Simulation summary

With r²SCAN+rVV10, we obtain for PdAu2Bi2Sb2 (space group C2/m) a mean atomic volume of 24.5 Å³ per atom. With r2SCAN meta-GGA, we obtain for LaRhSn intermetallic (space group Pnma) a mean atomic volume of 23.2 Å³ per atom.